1. Pt4GeV in P-6m2, +2.4% biaxial strain in the (0001) plane, other dimensions held: PBEsol magnetization M 0.24 μB per atom
2. tetragonal InSc2N3 in I4/mmm, uniaxially strained by -1.5% along [001]: SevenNet-0 (machine-learned potential) (remark: without LO-TO splitting) highest optical phonon frequency at Γ 546 cm-1
3. hexagonal MoTiN2 in P-6m2: r²SCAN DOS near EF (about ±0.2 eV) 0.293 states/eV per atom, Fermi-surface average of vF 2.216 10⁵ m/s
4. rhombohedral ordered Ga0.5Al1.5O3 in R32: MACE-MPA-0 (machine-learned potential) energy difference ΔE with respect to the R3 ordered configuration 7.848 meV/atom
5. trigonal GaBNP in P3m1: PBE volume 12.0 Å³/atom
6. tetragonal Na in I4/mmm: PBEsol volumetric mass density 1.052 g/cm^3, nearest-neighbor distance averaged over all atoms 3.612 Å; vs experiment: Na (β, bcc, Im-3m): density 0.97 g/cm³ (293 K)
7. rhombohedral WTiCN in R3m, 6 GPa: r²SCAN a 3.028 Å, lattice parameter c 14.98 Å, volumetric mass density 10.79 g/cm^3, nearest-neighbor distance averaged over all atoms 2.116 Å, min. C–1NN distance 2.079 Å, longest center-to-vertex distance in the C coordination polyhedron 2.116 Å
8. orthorhombic Zr2HfSr3O9 in Cmmm: PBEsol ΔEf -3.35 eV/atom